DFT results

Formula & Case & Functional & Remark & a$_{iso}$(²⁷Al) [MHz] & ²⁷Al dipolar hyperfine coupling b (A$_∥$ = a$_{iso}$ + 2b) [MHz] \\
\hline
w-aluminum nitride & arsenic atom occupying a nitrogen lattice site ($\mathrm{As_{N}}$), charge +1, spin 1/2, about C3v symmetry, nucleus: Al with 4 N at 1.86 to 1.93 Å, 4.77 Å from the atom with the most spin, mean of 3 alike & DD-PBE0 on HSE06 geometries & the isotropic part lacks core polarization & 5.37 & 1.46 \\